DFT results

| compound | symmetry | functional | average nearest-neighbor distance at the 5-coordinate Co site [Å] |
|---|---|---|---|
| monoclinic Co₄B₃ | C2/c, monoclinic | PBEsol | 2.076 |